LiHg2InTe4 (I-42m) | PBEsol | calculated lowest direct bandgap 0.45 eV
Zn2SbBF4 (P212121) | HSE06 | calculated lowest direct bandgap 3.43 eV
NbRbBrCl$_5$ (P1, triclinic) | HSE06 | calculated lowest direct bandgap 2.97 eV
AlMg$_2$SbTe$_2$ (Imm2, orthorhombic) | HSE06 | calculated lowest direct bandgap 2.71 eV
LiAlPo2 (P-4m2) | HSE06 | calculated lowest direct bandgap 1.28 eV
YOI (P4/nmm) | HSE06 | calculated lowest direct bandgap 4.81 eV
NbNS (Pmmn, orthorhombic) | r2SCAN+D4 | calculated lowest direct bandgap 0.63 eV
SnCaI$_4$ (Pmma, orthorhombic) | HSE06 | calculated lowest direct bandgap 1.86 eV
In$_3$NaSe$_3$ (Pnnm, orthorhombic) | HSE06 | calculated lowest direct bandgap 1.35 eV
CuRbO (Cmcm, orthorhombic) | HSE06 | calculated lowest direct bandgap 2.30 eV
AlInSiO$_4$ (Pna2$_1$, orthorhombic) | HSE06 | calculated lowest direct bandgap 3.44 eV
Ag$_4$TeSe$_3$S$_4$ (P1, triclinic) | PBEsol | calculated lowest direct bandgap 0.69 eV